Calculated properties

Task: estimate the r²SCAN result for rhombohedral CsLi2RhCl6 (R-3, no. 148) (at 6 GPa) (remark: without LO-TO splitting).
Answer: ω_max(Γ) 392 cm^-1

Q: What does HSE06 give for tetragonal CaMgIn (P4/nmm, no. 129) (at 1 GPa) (remark: without LO-TO splitting)?
A: The ω_max(Γ) is 238 cm^-1.

Q: What does MACE-MPA-0 (machine-learned potential) give for tetragonal Ca3Ag2Ge (P4/mmm, no. 123) (remark: without LO-TO splitting)?
A: The ω_max(Γ) is 164 cm^-1.

Task: estimate the PBEsol result for Si6CSn2Ge3 (C2) (+1.6% biaxial strain in the (001) plane, other dimensions held) (remark: without LO-TO splitting).
Answer: ω_max(Γ) 621 cm^-1